DFT results

| crystal | symmetry | system | method | result |
|---|---|---|---|---|
| Sc3AuGa5 | P-62m | (10-10) surface, ending in ScAuGa over Ga | r2SCAN | E_vac − EF 3.80 eV |
| C4H6N8S2 | P21/c | self-trapped hole (STH) | r2SCAN+rVV10 | self-trapping energy EST 0.33 eV; Et − Ev 0.68 eV; structural distortion energy ΔE_dist 0.35 eV; activation energy for hopping 0.07 eV |